Simulation summary

| compound | symmetry | case | method | lowest zone-center optical phonon frequency (negative if imaginary) [cm-1] |
|---|---|---|---|---|
| PdCuAsS | P4/nmm | - | DFT-PBEsol | 31.34 |
| NaH2N | P-421m, No. 113 | -1% biaxial strain in the (001) plane | rVV10 | 138.5 |